r²SCAN+rVV10 shifted to the HSE06 gap gives ordered GeTe0.5Se0.5 (R3m, #160) a long-wavelength index of refraction of 3.99, a clamped-ion dielectric permittivity ε(∞) of 15.9, a refractive index at 589 nm of 4.59, a double refraction at long wavelengths of 0.125, a 589 nm birefringence of 0.877 and a direct absorption onset at α = 1 μm⁻¹ of 1.43 eV.
r²SCAN shifted to the HSE06 gap gives RbAgH2 (I-42d, #122) a long-wavelength index of refraction of 2.07, a clamped-ion dielectric permittivity ε(∞) of 4.28, a refractive index at 589 nm of 2.17, a double refraction at long wavelengths of 0.011, a 589 nm birefringence of 0.010 and a V_d of 14.
r²SCAN shifted to the HSE06 gap predicts that NaYbAs2O7 (C2) has a long-wavelength index of refraction of 1.61, a clamped-ion dielectric permittivity ε(∞) of 2.58, a refractive index at 589 nm of 1.62, a double refraction at long wavelengths of 0.022, a 589 nm birefringence of 0.022 and a V_d of 81.
r²SCAN+U shifted to the HSE06 gap gives PbCoF4 (I4_1/a, #88) a long-wavelength index of refraction of 1.69, a clamped-ion dielectric permittivity ε(∞) of 2.85, a refractive index at 589 nm of 1.71, a double refraction at long wavelengths of 0.001, a 589 nm birefringence of 0.001 and a V_d of 41.
r²SCAN+rVV10 shifted to the HSE06 gap predicts that Ag2HfTe3 (C2/m, #12) has a long-wavelength index of refraction of 3.38, a clamped-ion dielectric permittivity ε(∞) of 11.4, a refractive index at 589 nm of 3.91, a double refraction at long wavelengths of 0.254, a 589 nm birefringence of 0.550 and a direct absorption onset at α = 1 μm⁻¹ of 1.30 eV.
r²SCAN+rVV10 shifted to the HSE06 gap predicts that C8H14O5 (P2_1, #4) has a long-wavelength index of refraction of 1.58, a clamped-ion dielectric permittivity ε(∞) of 2.50, a refractive index at 589 nm of 1.59, a double refraction at long wavelengths of 0.010, a 589 nm birefringence of 0.011 and a V_d of 78.
r²SCAN+rVV10 shifted to the HSE06 gap gives Tl2PbPuCl8 (P2/m, #10) a long-wavelength index of refraction of 1.99, a clamped-ion dielectric permittivity ε(∞) of 3.97, a refractive index at 589 nm of 1.99, a double refraction at long wavelengths of 0.177, a 589 nm birefringence of 0.071 and a direct absorption onset at α = 1 μm⁻¹ of 1.57 eV.
r²SCAN+rVV10 shifted to the HSE06 gap gives CuBe2Cl6 (C2/c, #15) a long-wavelength index of refraction of 1.78, a clamped-ion dielectric permittivity ε(∞) of 3.18, a refractive index at 589 nm of 1.86, a double refraction at long wavelengths of 0.196, a 589 nm birefringence of 0.281 and a V_d of 8.8.
r²SCAN shifted to the HSE06 gap gives praseodymium(III) hydroxide (P6_3/m, #176) a long-wavelength index of refraction of 1.74, a clamped-ion dielectric permittivity ε(∞) of 3.02, a refractive index at 589 nm of 1.76, a double refraction at long wavelengths of 0.022, a 589 nm birefringence of 0.026 and a V_d of 55.
r²SCAN+rVV10 shifted to the HSE06 gap predicts that SrPbSiS4 (P2_1/m, #11) has a long-wavelength index of refraction of 2.45, a clamped-ion dielectric permittivity ε(∞) of 6.00, a refractive index at 589 nm of 2.59, a double refraction at long wavelengths of 0.097, a 589 nm birefringence of 0.120 and a V_d of 13.
r²SCAN+rVV10 shifted to the HSE06 gap gives Ag3Bi3ZrSe8 (R-3m, #166) a long-wavelength index of refraction of 3.90, a clamped-ion dielectric permittivity ε(∞) of 15.2, a refractive index at 589 nm of 5.74, a double refraction at long wavelengths of 0.443, a 589 nm birefringence of 1.217 and a direct absorption onset at α = 1 μm⁻¹ of 1.66 eV.
r²SCAN+rVV10 shifted to the HSE06 gap predicts that C11H12N4 (C2/c) has a long-wavelength index of refraction of 1.73, a clamped-ion dielectric permittivity ε(∞) of 3.00, a refractive index at 589 nm of 1.77, a double refraction at long wavelengths of 0.315, a 589 nm birefringence of 0.360 and a V_d of 27.
r²SCAN shifted to the HSE06 gap gives Sr2AmSbO6 (P2_1/c, #14) a long-wavelength index of refraction of 1.91, a clamped-ion dielectric permittivity ε(∞) of 3.66, a refractive index at 589 nm of 1.97, a double refraction at long wavelengths of 0.019, a 589 nm birefringence of 0.026 and a V_d of 17.
r²SCAN shifted to the HSE06 gap predicts that NaCaCrH6 (F-43m, #216) has a long-wavelength index of refraction of 1.84, a clamped-ion dielectric permittivity ε(∞) of 3.38, a refractive index at 589 nm of 1.88, a V_d of 28, a direct absorption onset at α = 1 μm⁻¹ of 5.02 eV and a computed absorption onset relative to the band gap of 0.36 eV.
r²SCAN+rVV10 shifted to the HSE06 gap gives C7H3NO6U (P2_1/c, #14) a long-wavelength index of refraction of 1.75, a clamped-ion dielectric permittivity ε(∞) of 3.06, a refractive index at 589 nm of 1.79, a double refraction at long wavelengths of 0.199, a 589 nm birefringence of 0.231 and a V_d of 26.
r²SCAN shifted to the HSE06 gap predicts that ordered CsCd0.5Zn0.5F3 (Fm-3m, #225) has a long-wavelength index of refraction of 1.58, a clamped-ion dielectric permittivity ε(∞) of 2.50, a refractive index at 589 nm of 1.59, a V_d of 76, a direct absorption onset at α = 1 μm⁻¹ of 6.84 eV and a computed absorption onset relative to the band gap of 1.09 eV.
r²SCAN shifted to the HSE06 gap predicts that Rb2MnFe(CN)6 (R-3m, #166) has a long-wavelength index of refraction of 1.69, a clamped-ion dielectric permittivity ε(∞) of 2.86, a refractive index at 589 nm of 1.72, a double refraction at long wavelengths of 0.023, a 589 nm birefringence of 0.025 and a V_d of 38.
r²SCAN shifted to the HSE06 gap gives Pu2O3 (Ia-3) a long-wavelength index of refraction of 2.77, a clamped-ion dielectric permittivity ε(∞) of 7.65, a refractive index at 589 nm of 2.82, a direct absorption onset at α = 1 μm⁻¹ of 1.39 eV, a computed absorption onset relative to the band gap of 0.08 eV and a direct absorption onset at α = 10 μm⁻¹ of 1.53 eV. As measured, Pu2O3 (phase not stated) has a refractive index of 2.44 (at 671 nm).
r²SCAN shifted to the HSE06 gap gives rubidium hydroxide (Cmc2_1, #36) a long-wavelength index of refraction of 1.57, a clamped-ion dielectric permittivity ε(∞) of 2.46, a refractive index at 589 nm of 1.58, a double refraction at long wavelengths of 0.014, a 589 nm birefringence of 0.013 and a V_d of 54.
r²SCAN shifted to the HSE06 gap + SOC predicts that AgTlAt2 (I4/mcm) has a long-wavelength index of refraction of 2.98, a clamped-ion dielectric permittivity ε(∞) of 8.91, a refractive index at 589 nm of 3.52, a double refraction at long wavelengths of 0.038, a 589 nm birefringence of 0.112 and a direct absorption onset at α = 1 μm⁻¹ of 1.18 eV.
r²SCAN+U shifted to the HSE06 gap predicts that K4MnO4 (P-1, #2) has a long-wavelength index of refraction of 1.73, a clamped-ion dielectric permittivity ε(∞) of 2.99, a refractive index at 589 nm of 1.79, a double refraction at long wavelengths of 0.085, a 589 nm birefringence of 0.106 and a direct absorption onset at α = 1 μm⁻¹ of 2.53 eV.
r²SCAN shifted to the HSE06 gap gives Hg5O4Cl2 (Ibam, #72) a long-wavelength index of refraction of 2.23, a clamped-ion dielectric permittivity ε(∞) of 4.97, a refractive index at 589 nm of 2.39, a double refraction at long wavelengths of 0.078, a 589 nm birefringence of 0.033 and a direct absorption onset at α = 1 μm⁻¹ of 2.29 eV.
r²SCAN shifted to the HSE06 gap predicts that BiScO3 (C2/c) has a long-wavelength index of refraction of 2.26, a clamped-ion dielectric permittivity ε(∞) of 5.11, a refractive index at 589 nm of 2.34, a double refraction at long wavelengths of 0.059, a 589 nm birefringence of 0.070 and a V_d of 23.
r²SCAN+rVV10 shifted to the HSE06 gap gives PtP4F12 (I-43m, #217) a long-wavelength index of refraction of 1.61, a clamped-ion dielectric permittivity ε(∞) of 2.60, a refractive index at 589 nm of 1.64, a V_d of 37, a direct absorption onset at α = 1 μm⁻¹ of 6.40 eV and a computed absorption onset relative to the band gap of 0.00 eV.
r²SCAN+rVV10 shifted to the HSE06 gap predicts that NaCrSnSe4 (Pm, #6) has a long-wavelength index of refraction of 2.81, a clamped-ion dielectric permittivity ε(∞) of 7.90, a refractive index at 589 nm of 3.25, a double refraction at long wavelengths of 0.400, a 589 nm birefringence of 0.498 and a direct absorption onset at α = 1 μm⁻¹ of 1.67 eV.
r²SCAN+U shifted to the HSE06 gap gives Ti2SnTaO8 (Cmmm, #65) a long-wavelength index of refraction of 2.64, a clamped-ion dielectric permittivity ε(∞) of 6.99, a refractive index at 589 nm of 1.86, a double refraction at long wavelengths of 0.997, a 589 nm birefringence of 0.770 and a direct absorption onset at α = 1 μm⁻¹ of 1.18 eV.
r²SCAN shifted to the HSE06 gap predicts that monoclinic KLuW has a long-wavelength index of refraction of 2.08, a clamped-ion dielectric permittivity ε(∞) of 4.32, a refractive index at 589 nm of 2.13, a double refraction at long wavelengths of 0.051, a 589 nm birefringence of 0.055 and a V_d of 30. As measured, it has a refractive index of 2.03 (monoclinic I2/c, at 1000 nm, middle principal value).
r²SCAN+rVV10 shifted to the HSE06 gap predicts that Ag2TeI4 (I4/m, #87) has a long-wavelength index of refraction of 2.61, a clamped-ion dielectric permittivity ε(∞) of 6.82, a refractive index at 589 nm of 2.97, a double refraction at long wavelengths of 0.633, a 589 nm birefringence of 0.960 and a direct absorption onset at α = 1 μm⁻¹ of 2.59 eV.
r²SCAN shifted to the HSE06 gap gives Bi3NbO7 (P-1, #2) a long-wavelength index of refraction of 2.39, a clamped-ion dielectric permittivity ε(∞) of 5.72, a refractive index at 589 nm of 2.50, a double refraction at long wavelengths of 0.045, a 589 nm birefringence of 0.053 and a V_d of 17.
r²SCAN shifted to the HSE06 gap + SOC gives Bi2TiO5 (C2/c) a long-wavelength index of refraction of 2.26, a clamped-ion dielectric permittivity ε(∞) of 5.09, a refractive index at 589 nm of 2.36, a double refraction at long wavelengths of 0.028, a 589 nm birefringence of 0.044 and a V_d of 17.
r²SCAN shifted to the HSE06 gap + SOC predicts that KIrZnH6 (P312, #149) has a long-wavelength index of refraction of 1.92, a clamped-ion dielectric permittivity ε(∞) of 3.68, a refractive index at 589 nm of 1.96, a double refraction at long wavelengths of 0.165, a 589 nm birefringence of 0.190 and a V_d of 28.
r²SCAN shifted to the HSE06 gap + SOC predicts that bismuth diselenide (C2/m, #12) has a long-wavelength index of refraction of 3.66, a clamped-ion dielectric permittivity ε(∞) of 13.4, a refractive index at 589 nm of 4.33, a double refraction at long wavelengths of 0.522, a 589 nm birefringence of 0.296 and a direct absorption onset at α = 1 μm⁻¹ of 1.21 eV.